First-principles data

1. α-quartz SiO2 (P3221), substitutional zirconium impurity at the silicon site next to the oxygen vacancy, charge 0, atom: Zr with 3 O at 1.92 to 1.94 Å, part of the defect: r2SCAN ΔSCF (remark: such values missed their lab check, which had only other elements) Zr 3d core-level binding energy shift relative to substitutional Zr on the Si site in charge state 0 -0.21 eV, initial-state contribution to the Zr 3d core-level shift relative to substitutional Zr on the Si site in charge state 0 0.22 eV, final-state relaxation contribution to the Zr 3d BE shift (reference: Zr on the Si sublattice at charge 0) -0.43 eV
2. ordered Hf0.5Zr0.5O2 (Pc), substitutional carbon impurity at the oxygen site next to the oxygen vacancy, polar orthorhombic phase, Hf and Zr in alternate (001) planes, charge -2, on the O site with 2 Hf at 2.13 to 2.25 Å and 2 Zr at 2.13 to 2.26 Å and the O site with 2 Hf at 2.12 to 2.24 Å and 2 Zr at 2.15 to 2.26 Å, atom: Zr with 1 C at 2.10 Å and 5 O at 2.12 to 2.27 Å, 2.1 Å from the defect: r2SCAN ΔSCF (remark: such values missed their lab check, which had only other elements) ΔE_B(Zr 3d) relative to the perfect crystal -2.19 eV, initial-state Zr 3d binding-energy shift with respect to the pristine crystal -1.42 eV, final-state contribution to the Zr 3d core-level shift relative to the perfect crystal -0.77 eV
3. m-ZrO2, substitutional nitrogen impurity at the oxygen site next to a hydrogen interstitial defect, charge 0, on the O site with 3 Zr at 2.05 to 2.16 Å, atom: Zr with 6 O at 2.09 to 2.23 Å, 1 N at 2.13 Å and 1 H at 2.39 Å, 2.1 Å from the defect: PBEsol ΔSCF on r2SCAN geometries (remark: such values missed their lab check, which had only other elements) ΔE_B(Zr 3d) relative to the perfect crystal -0.23 eV
4. amorphous ZrO2 between TiN(001) electrodes with 5.2 more O per nm², Zr atom (bonded to 5 O at 1.94 to 2.32 Å; 3.4 Å into the amorphous ZrO2 from the electrode's outer plane) in a stack: PBEsol ΔSCF on r2SCAN geometries (remark: atoms' shifts narrowly missed their lab check; one small model of the interface; a final state screened by an electron from the metal, up to 1 eV under the poorly screened one; the shift's zero is unsure by a few tenths of an eV) Zr 3d binding energy shift relative to the average in amorphous ZrO2 at 3 to 5.5 Å from the metal -0.04 eV, initial-state Zr 3d binding-energy shift, referenced to the average in the a-ZrO2 at 3–5.5 Å from the metal 0.05 eV, Zr 3d final-state shift vs. the mean BE in a-ZrO2 at 3–5.5 Å from the metal -0.09 eV
5. amorphous Hf0.5Zr0.5O2 on amorphous SiO2, Zr atom (bonded to 6 O at 1.99 to 2.58 Å; 5.7 Å into the amorphous Hf0.5Zr0.5O2 from the interface) in a stack: HSE06 ΔSCF (remark: atoms' shifts narrowly missed their lab check; one small model of the interface) Zr 3d XPS peak shift towards higher binding energy from the average position inside the amorphous Hf0.5Zr0.5O2 -0.04 eV
6. a-ZrO2 on a-Al2O3, Zr atom (bonded to 6 O at 2.00 to 2.30 Å; 2.5 Å from the defect's centre; 5.0 Å into the amorphous ZrO2 from the interface) at an O vacancy (charge +2; 3.1 Å into the amorphous ZrO2 from the interface) in a stack: HSE06 ΔSCF (remark: atoms' shifts narrowly missed their lab check; one small model of the interface; includes a wider rearrangement of the stack) core-level shift (CLS) of Zr 3d from its mean binding energy inside the pristine (defect-free) amorphous ZrO2 0.25 eV
7. orthorhombic Hf0.5Zr0.5O2 between TiN(111) electrodes, Zr atom (bonded to 4 O at 2.18 to 2.74 Å, 1 N at 2.19 Å and 1 Al at 3.12 Å; bonded to the added Al; 2.5 Å into the orthorhombic Hf0.5Zr0.5O2 from the electrode's outer plane that the polarization points towards) at Al on Ti's site (in the electrode's outer plane that the polarization points towards) in a stack: LAK ΔSCF on r2SCAN geometries (remark: atoms' shifts narrowly missed their lab check; one small model of the interface; includes a wider rearrangement of the stack; atoms move off their sites; the stack's own moments are left out; without the defect, a final state screened by an electron from the metal, up to 1 eV under the poorly screened one; a final state screened by an electron from the metal, up to 1 eV under the poorly screened one) E_B(Zr 3d, with defect) − E_B(Zr 3d, same atom without defect) -0.29 eV
8. o-phase Hf0.5Zr0.5O2 with W(001) top and bottom electrodes and 6.0 added O per nm², Zr atom (bonded to 7 O at 2.08 to 2.60 Å; 3.4 Å from the defect's centre; 2.9 Å into the orthorhombic Hf0.5Zr0.5O2 from the electrode's outer plane that the polarization points towards) at H on O's site (1.1 Å outside the electrode's outer plane that the polarization points towards) in a stack: PBEsol ΔSCF on r2SCAN geometries (remark: atoms' shifts narrowly missed their lab check; one small model of the interface; the stack has a lower, rebuilt form; includes a wider rearrangement of the stack; without the defect, a final state screened by an electron from the metal, up to 1 eV under the poorly screened one; a final state screened by an electron from the metal, up to 1 eV under the poorly screened one) E_B(Zr 3d, with defect) − E_B(Zr 3d, same atom without defect) 0.17 eV, Zr 3d ΔBE, initial-state part (with defect minus without, same atom) 0.30 eV, Zr 3d ΔBE, final-state part (with defect minus without, same atom) -0.13 eV